Computed values

Within MACE-MPA-0 (machine-learned potential), Ba1 Bi2 O1 Sr3 (space group Immm, orthorhombic) is found to have a bulk modulus of 37 GPa.

Within MACE-MPA-0 (machine-learned potential), As1 Ca4 Cl1 Se2 (space group I4/mmm, tetragonal) is found to have a bulk modulus of 44 GPa.

Mg2 Se3 Te1 Zn2 (space group Pm, monoclinic) was studied in DFT-PBEsol, where its bulk modulus equals 51 GPa.

Within rVV10, Pd2 Pt1 Se6 (space group R3̄, rhombohedral) is found to have a bulk modulus of 61 GPa.

Within PET-OMAD-S (machine-learned potential), copper(I) tetrathiophosphate (space group P4̄3m, cubic) is found to have a bulk modulus of 94 GPa.

TeAsI (space group P3m1) was studied in DFT (LDA), where its bulk modulus equals 29 GPa.

Within SevenNet-0 (machine-learned potential), MgCd2ZnSe4 (space group R3m) is found to have a bulk modulus of 47 GPa.

Within SevenNet-l3i5 (machine-learned potential), Cd1 Gd1 Ge2 Pt1 (space group I4̄m2, tetragonal) is found to have a bulk modulus of 96 GPa.

Al2 As2 Ga3 P3 (space group Imm2, orthorhombic) was studied in DFT-PBEsol, where its bulk modulus equals 79 GPa.

Al5 Bi3 Ga2 P4 (space group R3m, rhombohedral) was studied in PET-OMat-S (machine-learned potential), where its bulk modulus equals 53 GPa.

Within PET-OMAD-S (machine-learned potential), Ca1 Mg1 Sn1 (space group P4/nmm, tetragonal) is found to have a bulk modulus of 39 GPa.

Within DFT-PBEsol, Na4 Ni3 Pd3 (space group Cm, monoclinic) is found to have a bulk modulus of 57 GPa.